First-principles data

PBE gives a Cd dopant on an In site (Cd_{In}) in rhombohedral InF3 [#167] (1 of 8 replaced) a substitution energy of 4.26 eV.

PET-OMat-S (machine-learned potential) gives the (11-20) surface of MgGeN2 [R-3m] (5.9 Å film) a surface energy of 1.60 J/m2.

MACE-MPA-0 (machine-learned potential) predicts that tetragonal InScN2 [#141] has a formation energy of -0.82 eV/atom.

HSE06@PBE gives a (100)-oriented film of ZrO2 (~10 Å thick, outermost O replaced by Se) an electron affinity of 4.49 eV.

HSE06@PBE predicts that a (10-10) film of LiCl (about 14 Å thick) has a calculated smallest direct gap of 7.058 eV.

HSE06@PBE gives the (100) facet of tetragonal Al2GaInN4 [#82] (6.9 Å slab) an electron affinity of 4.38 eV.

PBEsol gives a Ge dopant on a Ga site (Ge_{Ga}) (next to 1 Ga, 1 S and 2 Te) in a sheet of Ga4Te2SeS (12.5% Ge doping) a calculated widest gap near the Fermi level of 0.765 eV and a calculated gap between filled and empty levels of 0.000 eV.

PBE gives the (001) facet of monoclinic Al4GeO8 [#12] (15.1 Å slab) (remark: doubtful: it includes the strain energy of another functional's geometry) a surface energy of 1.69 J/m2.

PBEsol predicts that a nanosheet of NbSe2 (remark: doubtful) has a density of states within about 0.4 eV of the Fermi level of 0.702 states/eV per atom.

LDA predicts that the (11-20) facet of rhombohedral Al2PAs [#160] (5.9 Å slab) has an ionization energy of 5.43 eV.

HSE06@PBE gives a nanosheet of tetragonal YOI [#129] (2L) a calculated smallest direct gap of 4.858 eV.

PBE+D3(BJ) gives a nanosheet of monoclinic InBi4SbTe9 [#8] (1-layer slab) (remark: doubtful) an electron affinity of 4.54 eV.

r2SCAN+rVV10 gives a neutral Sn monovacancy (V_{Sn}) in cubic Sn2Au [#225] (24-atom host supercell, Sn-rich regime) (remark: doubtful: it includes the strain energy of another functional's geometry) a formation energy of -0.05 eV.

RPBE gives monoclinic Ga5PN2As2 [#8] a density of states within about 0.4 eV of the Fermi level of 0.086 states/eV per atom.

SevenNet-l3i5 (machine-learned potential) gives a nanosheet of Pt4Te5S3 a formation energy of -0.36 eV/atom.

PBE+D3(BJ) gives the (10-10) surface of wurtzite AlP [P63mc] (16.6 Å film) an ionization energy of 5.53 eV.